Calculated properties

[transition-state theory on RPBE//r2SCAN+rVV10] amorphous SiO2 with 4.1 OH per nm², etch step (*O)2SiF2 + HCOOH(g) → (*O)SiF2(OCHO) + *OH (HCOOH breaking the Si-O back bond; once the site has reacted with 1 HF), at the Si that starts bonded to F at 1.57, F at 1.58, O at 1.60 and O at 1.61 Å, whose 1.61 Å bond breaks, 1.45 nm² cell (remark: r2SCAN+rVV10 missed its lab check on barriers; one patch of a glass that a learned potential made; one site of one small amorphous model; the surface is metastable, as it has a lower form): log10 of the rate of crossing the barrier in s⁻¹ (from the gas at 1 Torr, per free site, 25 °C) = -13.7, log10 of the rate of crossing the barrier in s⁻¹ (from the gas at 1 Torr, per free site, 250 °C) = -7.5, log10 of the rate of crossing the barrier in s⁻¹ (from the gas at 1 Torr, per free site, 600 °C) = -4.0, log10 of the rate constant of crossing the barrier in s⁻¹ (from the adsorbed state, 25 °C) = -4.9, log10 of the rate constant of crossing the barrier in s⁻¹ (from the adsorbed state, 250 °C) = 2.4